Al4CdMnSe8 in P-4
functional: r2SCAN+rVV10
volume: 25.1 Å3/atom

ZnAl10O16 in R3m
functional: DFT-HSE06
magnetization M: 0.00 μB/atom

Bi2SrTe4 in R-3m
functional: r2SCAN+rVV10
ΔE_f: -0.74 eV/atom

AsCuGeHf in P4/nmm
functional: DFT-r2SCAN
Δω = ω(compressed) − ω_0 of the highest Raman-active mode at 1% linear compression: 14.9 1/cm

CuMn2O6 in P-31m
functional: DFT-r2SCAN
K_0: 185 GPa

In2STe2 in Imm2
functional: DFT-HSE06
theoretical band-gap energy: 1.82 eV

Mg4Se3Te in R3m, temperature: 300, mass of: Mg, mass: 65.4
functional: Boltzmann equation in r2SCAN+rVV10, with Mg's mass set to 65.4
coherence fraction κ_C/(κ_P + κ_C) at room temperature from r2SCAN BTE calculations with one element's mass modified: 2.00 %
four-phonon scattering fraction for heat-carrying modes at room temperature from the Boltzmann transport equation with r2SCAN and an altered atomic mass for one element: 16.0 %
mean free path Λ_50 at which the normalized cumulative κ_lat reaches 0.5 (r²SCAN BTE, one element's mass modified, T = 300 K): 62.7 nm
r2SCAN phonon thermal conductivity in the a direction at room temperature from Boltzmann transport theory with one element's mass artificially altered: 10.00 W/(m·K)
r2SCAN lattice thermal conductivity κ_lat in the b direction at room temperature from the Boltzmann transport equation with one element's mass altered: 10.00 W/(m·K)
κ_L along c at room temperature (r2SCAN BTE, mass of one atomic species changed): 6.65 W/(m·K)

AuIrTe4 in P2/m
functional: r2SCAN+rVV10
magnetization M: 0.00 μB/atom

As3In4P in P-43m
functional: G0W0 from HSE06 with spin-orbit coupling
signed inversion gap at the G0W0 level (negative when bands are inverted): 0.66 eV
classification margin from one-shot GW: 0.66 eV

In5Rh2 in C2/m, (2 0 -1) facet
functional: r2SCAN+rVV10
surface energy γ: 1.12 J m-2

AlB4Cr3 in Pmmm
functional: DFT-r2SCAN
volume-normalized absorption cross-section of a small spherical particle in water, averaged over λ = 400–700 nm: 13.5 μm² per μm³

FeGe2Mn3 in Amm2, (1 0 1) facet
functional: DFT-r2SCAN
surface energy γ: 1.16 J m-2